Simulation summary

[transition-state theory on rev-vdW-DF2//r²SCAN+rVV10] a-Al2O3 with a surface OH coverage of 7.2 per nm², reaction butanal → butanal* (bound by its C and its O), 1.11 nm² surface unit cell, gas-phase pressure of 10 Pa (remark: this method missed its lab check on sticking probabilities; includes a surface proton's move; one patch of a glass that a learned potential made; the slab has a lower form; with estimated vibrations): log10 of the rate constant from the adsorbed state in s⁻¹ at 250 °C = 7.1
[transition-state theory on ωB97M-V//r²SCAN+rVV10] a-HfO2 with a surface OH coverage of 6.7 per nm², reaction [C5H9O2]* + Hf(NMe2)4 → NMe2* + [C5H9O2]Hf(NMe2)3* (Hf(NMe2)4 = tetrakis(dimethylamido)hafnium) at a full inhibitor layer of pivalic acid (bound by tBuCOOH + OH* → C5H9O2* + H2O; 3.3 per nm²), less one molecule per cell,, 1.19 nm² surface unit cell, gas-phase pressure of 10 Pa (remark: not checked against measurements; from a constrained structure, not a true saddle; one patch of a glass that a learned potential made; with estimated vibrations): log10 of the rate constant from the adsorbed state in s⁻¹ at 250 °C = 0.8
[transition-state theory on ωB97M-V//r²SCAN+rVV10] a-Ta2O5 with a surface OH coverage of 4.7 per nm², reaction O-[C5H13O2Si]* + Hf(NMe2)4 → O-Hf(NMe2)3* + [C5H13O2Si]NMe2 (Hf(NMe2)4 = tetrakis(dimethylamido)hafnium) at a full inhibitor layer of trimethoxy(propyl)silane (bound by Si(nPr)(OMe)3 + H* → SiC5H13O2* + CH4O; 1.6 per nm²), 1.27 nm² surface unit cell, gas-phase pressure of 10 Pa (remark: not checked against measurements; an unconfirmed saddle; one patch of a glass that a learned potential made; the slab has a lower form; with estimated vibrations): log10 of the rate constant from the adsorbed state in s⁻¹ at 250 °C = -7.9
[transition-state theory on HSE06-D3(BJ)//r²SCAN+rVV10] a-Si3N4 with 4.3 NH2/nm² and 4.3 NH/nm², reaction Ru(C6H6)(chd) → Ru(C6H6)* + chd (Ru(C6H6)(chd) = (benzene)(1,3-cyclohexadiene)ruthenium) at a full inhibitor layer of acetic acid (bound by AcOH + NH2* → C2H3O2* + NH3; 4.3 per nm²), less one molecule per cell,, 1.16 nm² surface unit cell, gas-phase pressure of 10 Pa (remark: not checked against measurements; from a constrained structure, not a true saddle; its edge-sharing tetrahedra may be unusually reactive; one patch of a glass that a learned potential made; the constraint may raise the top; the slab has a lower form; with estimated vibrations): log10 of the rate constant from the adsorbed state in s⁻¹ at 250 °C = -20.2
[transition-state theory on optB88-vdW//r²SCAN+rVV10] clean W(110) surface, reaction Hf(OtBu)4 → Hf(OtBu)3* + OtBu* (Hf(OtBu)4 = tetrakis(tert-butoxo)hafnium) at a full inhibitor layer of pyridine (bound by pyridine → C5H4N* + ½ H2; 4.7 per nm²), 1.48 nm² surface unit cell, gas-phase pressure of 10 Pa (remark: not checked against measurements; a structure isn't fully relaxed; from a constrained structure, not a true saddle; the inhibitors move aside, over an unknown barrier; with estimated vibrations): log10 of the rate constant from the adsorbed state in s⁻¹ at 250 °C = -43.4
[transition-state theory on rev-vdW-DF2//r²SCAN+rVV10] bare Mo(110), reaction MoO2Cl2 → MoO2Cl2* (between the inhibitors) at a full inhibitor layer of 1-hexyne (bound by BuCCH → C6H9* + ½ H2; 5.9 per nm²), less one molecule per cell,, 1.54 nm² cell, gas at 10 Pa (remark: not checked against measurements; from a constrained structure, not a true saddle; the top may be a constrained point on the way into the layer; with estimated vibrations): log10 of the rate constant from the adsorbed state in s⁻¹ at 400 °C = 7.3
[transition-state theory on HSE06-D3(BJ)//r²SCAN+rVV10] methylated amorphous SiO2 (a model of SiOCH), with 2.8 Si-CH3 and 1.4 OH per nm², reaction O-H* + Ru(tmm)(CO)3 → O-Ru(CO)3(tmm·H)* (Ru(tmm)(CO)3 = tricarbonyl(trimethylenemethane)ruthenium) at a full inhibitor layer of (dimethylamino)dimethyl(octyl)silane (bound by SiMe2(nOct)(NMe2) + H* → SiC10H23* + C2H7N; 0.7 per nm²), 1.45 nm² cell, gas at 10 Pa (remark: not checked against measurements; one patch of a glass that a learned potential made; the slab may have a lower form; with estimated vibrations): log10 of the rate constant from the adsorbed state in s⁻¹ at 250 °C = -14.0
[transition-state theory on optB88-vdW//r²SCAN+rVV10] amorphous TiO2 with 4.1 OH per nm², reaction O-H* + HfCp2Cl2 → O-Hf(C5H5)Cl2* + CpH (with further changes of bonds; HfCp2Cl2 = dichlorobis(cyclopentadienyl)hafnium), 1.46 nm² cell, gas at 10 Pa (remark: r2SCAN+rVV10 missed its lab check on sticking probabilities; one patch of a glass that a learned potential made; with estimated vibrations): log10 of the rate constant from the adsorbed state in s⁻¹ at 250 °C = 6.3
[transition-state theory on rev-vdW-DF2//r²SCAN+rVV10] hydroxylated monoclinic ZrO2(-111), with 4.5 bridging OH per nm², reaction Ru(tmm)(CO)3 → Ru(tmm)(CO)2* + CO (Ru(tmm)(CO)3 = tricarbonyl(trimethylenemethane)ruthenium) at a full inhibitor layer of 3-hexyne (bound by hexyne + H* → C6H11*; 3.0 per nm²), less one molecule per cell,, 1.33 nm² cell, gas at 10 Pa (remark: not checked against measurements; an unconfirmed saddle; the reference layer relaxed to a lower form; with estimated vibrations): log10 of the rate constant from the adsorbed state in s⁻¹ at 250 °C = -6.4
[transition-state theory on rev-vdW-DF2//r²SCAN+rVV10] bare TiN(100), reaction butanal → C4H8O* (in which its C bonds to the surface's N), 1.16 nm² cell, gas at 10 Pa (remark: this method missed its lab check on sticking probabilities; the path was followed in a higher electronic state; with estimated vibrations): log10 of the rate constant from the adsorbed state in s⁻¹ at 250 °C = 8.5
[transition-state theory on optB88-vdW//r²SCAN+rVV10] 2×1 reconstruction of the Si0.5Ge0.5 (100) surface terminated with one hydrogen per dimerized atom, reaction Si-H* + SiH3Me → Si-SiH2Me* + H2 (SiH3Me = methylsilane), 1.22 nm² surface unit cell, gas-phase pressure of 10 Pa (remark: r2SCAN+rVV10 missed its lab check on sticking probabilities; one random arrangement of the alloy; other bonds change too; with estimated vibrations): log10 of the rate constant from the adsorbed state in s⁻¹ at 250 °C = -7.9
[transition-state theory on optB88-vdW//r²SCAN+rVV10] clean Cu(111) surface, reaction HfCp2Cl2 → Hf(C5H5)2Cl* + Cl* (HfCp2Cl2 = dichlorobis(cyclopentadienyl)hafnium) at a full inhibitor layer of acetic acid (bound by AcOH → C2H3O2* + ½ H2; 6.7 per nm²), less one molecule per cell,, 1.48 nm² surface unit cell, gas-phase pressure of 10 Pa (remark: not checked against measurements; the inhibitors move aside, over an unknown barrier; with estimated vibrations): log10 of the rate constant from the adsorbed state in s⁻¹ at 250 °C = -3.6